With DFT-r2SCAN, we obtain for hexagonal FeTe (P6₃/mmc) (+1% uniaxial strain along [0001]) a magnetic moment of 1.0 μB per atom.
Calculations on TiFe3O6 (R3) with DFT-r2SCAN yield a magnetic moment of 1.4 μB per atom.
With WC, we obtain for Co₂Sc (Fd-3m) a magnetic moment of 0.3 μB per atom.
Calculations on VGe₃ (Pm-3n) (+1.5% uniaxial strain along [111]) with DFT-PBE yield a magnetic moment of 0.4 μB per atom.